Calculated properties

When CeMnNi$_{4}$ (F$\bar{4}$3m, cubic) is calculated with r2SCAN meta-GGA, the minimum Ni–Ni interatomic distance is 2.42 Å, the shortest Mn–Ni bond length is 2.86 Å and the shortest Ce–Ni bond length is 2.87 Å.